| Compound | Case | Method | Remark | ΔE_seg (reference: solute at its most stable site in bulk Mo, negative = favourable) [eV] |
|---|---|---|---|---|
| interstitial oxygen at the asymmetric Σ27 grain boundary (1 -4 1)/(-11 -4 5) in body-centred cubic molybdenum (35.4° misorientation) | ML-potential energy ranking 55 of 87 (1 = lowest energy), solute loading 0.79 atoms per nm² | r2SCAN | not checked against measurements; the solute changed the boundary's structure | -1.79 |